Computed values

Ni_4 cluster on the clean α-Al2O3(0001) surface (unreacted adsorbed state) was studied in HSE06+D3(BJ)//r2SCAN+rVV10 (remark: the same calculation in r2SCAN+rVV10 missed its lab check; the flat form isn't level), where its energy of the heaped or upright form less the flat-lying form equals 0.90 eV.